Computed values

crystal & symmetry & case & theory & result \\
\hline
In$_{2}$NaRbI$_{6}$ & R3 & - & r²SCAN+rVV10 & calculated minimum direct band gap with spin-orbit coupling 1.04 eV \\
C$_{10}$H$_{10}$N$_{2}$O$_{8}$ & P-1 & - & r²SCAN+rVV10 shifted to the HSE06 gap & n(0) 1.80; high-frequency dielectric constant 3.23; real part of the complex refractive index at 589 nm 1.86; Δn (long-wavelength limit) 0.444; birefringence (λ = 589 nm) 0.531; Abbe number 15 \\
ScCoSb & P-62m & - & DFT-r2SCAN & electronic DOS at the Fermi energy 0.18 per eV per atom \\
Sn$_{2}$ZnPdBa & I-4m2 & - & DFT-r2SCAN & ⟨V$_{Bader}$⟩(Ba) 27.3 Å^3; ⟨V$_{Bader}$⟩(Pd) 24.2 Å^3; ⟨V$_{Bader}$⟩(Zn) 18.6 Å^3; ⟨V$_{Bader}$⟩(Sn) 28.2 Å^3 \\
LuMn2Si2 & I4/mmm & - & DFT-r2SCAN & Re(ε) at 633 nm 3.2; imaginary part of the dielectric constant at a wavelength of 633 nm 18 \\
C28H32NiP2S2 & P-1 & - & r²SCAN+rVV10 & average net Bader charge per Ni atom 0.39 e; average net Bader charge per C atom -0.19 e; average net Bader charge per P atom 1.86 e; average net Bader charge per H atom 0.05 e; average net Bader charge per S atom -0.30 e \\
Al$_{12}$Ir$_{7}$Ca$_{2}$ & P-6 & 193Ir Mössbauer resonance & DFT-r2SCAN & ⟨δ⟩ relative to Ir metal 0.79 mm/s \\
Sn$_{2}$ZnBa$_{2}$ & C2/m & - & DFT-r2SCAN & solar absorptance at zero transmittance 50 %; daylight transmittance of a 10 nm film 19 %; width of the energy range where the principal components of Re ε differ in sign 0.00 eV; average interband ε₂ between 800 and 2500 nm 15 \\
Am$_{2}$LaN$_{3}$ & C2/m & - & DFT-HSE06 & calculated single-spin-channel band gap 1.46 eV \\
C$_{28}$H$_{34}$N$_{4}$ & P-1 & - & r²SCAN+rVV10 & electron density-of-states effective mass 5.8 mₑ; effective density of states in the conduction band at room temperature 3.5e+20 per cm³; energy separation to the next conduction band 0.03 eV; effective mass of holes 32 mₑ; hole density-of-states effective mass 12 mₑ; valence band effective density of states N$_{v}$ at room temperature 9.9e+20 per cm³ \\
La2Pt3AuZn4 & P-4m2 & - & DFT-r2SCAN & minimum Pt–Zn interatomic distance 2.50 angstrom; minimum Au–Zn interatomic distance 2.56 angstrom; minimum La–Pt interatomic distance 3.27 angstrom \\
AuRh$_{2}$Y$_{6}$ & Immm & - & DFT-r2SCAN & total spin magnetic moment with spin-orbit coupling 0.48 μB per formula unit \\
ZnPd$_{4}$Mg$_{2}$La & R-3m & - & DFT-r2SCAN & average net Bader charge per La atom 1.51 e; average net Bader charge per Mg atom 1.54 e; average net Bader charge per Pd atom -1.23 e; average net Bader charge per Zn atom 0.33 e \\
PtRh2Te2 & Ibam & - & DFT-r2SCAN & absorption cross section per unit volume of a small sphere in water from 400 to 700 nm 15 μm²/μm³; absorption cross section per unit volume of a small sphere in water from 700 to 1350 nm 4.4 μm²/μm³ \\
Pt$_{2}$Rh$_{3}$Fe$_{2}$ & Cmmm & - & DFT-r2SCAN & average interband ε₂ between 800 and 2500 nm 82 \\
Mo$_{2}$Sc$_{2}$C$_{3}$ & C2/m & - & DFT-r2SCAN & minimum Mo–C interatomic distance 2.02 angstrom; minimum Sc–C interatomic distance 2.22 angstrom \\
C$_{7}$H$_{5}$Cl$_{2}$NO$_{2}$ & P2$_{1}$2$_{1}$2$_{1}$ & - & r²SCAN+rVV10 & calculated minimum direct band gap 3.90 eV \\
CrSO$_{4}$·3H$_{2}$O & Cc & - & r²SCAN+U & E_above_hull 62 meV per atom; ρ 2.41 g/cc \\
Fe$_{2}$O$_{7}$C$_{2}$ & P321 & - & r²SCAN+U & ab-plane hole mass 8.8 mₑ; hole eff. mass (c direction) 7.6 mₑ \\
Pt$_{2}$Pd$_{4}$B & Fddd & - & DFT-r2SCAN & absorption cross section per unit volume of a small sphere in water from 400 to 700 nm 20 μm²/μm³; absorption cross section per unit volume of a small sphere in water from 700 to 1350 nm 4.0 μm²/μm³ \\
GaHf$_{4}$C$_{2}$Sb & P-6m2 & - & DFT-r2SCAN & main component V$_{zz}$ of the EFG tensor at Ga -17.0 ×10²¹ V/m²; asymmetry parameter of the electric field gradient at Ga 0.00; abs(C$_{Q}$) for Ga 70.3 MHz; highest Ga NQR frequency 35.1 MHz; main component V$_{zz}$ of the EFG tensor at C 0.16 ×10²¹ V/m²; asymmetry parameter of the electric field gradient at C 0.00 \\
Al$_{9}$Co$_{4}$Hf$_{11}$ & Cmmm & - & DFT-r2SCAN & net magnetic moment μ 0.00 μB/atom \\
PuPaCs$_{2}$S$_{4}$ & P2/m & - & DFT-HSE06 & calculated band gap 0.00 eV \\
Bi$_{2}$MnZr$_{3}$Sc$_{3}$ & P-62m & - & DFT-r2SCAN & average on-site plus induced spin moment μ$_{s}$ per Mn 2.03 μB \\